Formula & Space group & System & Functional & Strain energy Es [meV atom⁻¹] & Longitudinal stress in uniaxial tension (+) or compression (−) [GPa] \\
\hline
MgZn3O4 & Pmm2 & -1.6% uniaxial strain along [100] & PBE+U & 1.362 & -2.257 \\